First-principles data

Crystal & Space group & Method & Result \\
\hline
Cu5ZnIn2 & P4/mmm, #123 & r2SCAN & nearest neighbours (Cu–Cu) 2.63 Å; nearest neighbours (Cu–In) 2.63 Å; nearest neighbours (Cu–Zn) 2.65 Å \\
RbAgB2Cl8 & R-3 & r²SCAN+rVV10 & nearest neighbours (B–Cl) 1.85 Å; nearest neighbours (Ag–Cl) 2.76 Å; nearest neighbours (Rb–Cl) 3.44 Å \\
Ba2AlV2F11 & P32 & r²SCAN+U & nearest neighbours (Al–F) 1.73 Å; nearest neighbours (V–F) 2.03 Å; nearest neighbours (Ba–F) 2.60 Å \\
Y2CSe & P63/mmc & r2SCAN & nearest neighbours (Y–C) 2.55 Å; nearest neighbours (Y–Se) 2.94 Å \\